DFT results

## Co2Ni8Pt (100) [C2/m, No. 12], 12.3 Å thick film
EAM (force field) results
surface energy per unit area: 2.2 J/m²

## WRh3 [Pmmn], (100) surface, 10.8 Å film
r²SCAN results
surface energy per unit area: 2.6 J/m²

## GaSn2Y6 (10-10) [P-62m, No. 189], 7.1 Å thick film
optB88-vdW results
remark: doubtful: it includes the strain energy of another functional's geometry
surface energy per unit area: 1.2 J/m²

## RhSn4 [P4/nbm], (100) surface, 12.6 Å film
GGA-PBEsol results
surface energy per unit area: 1.1 J/m²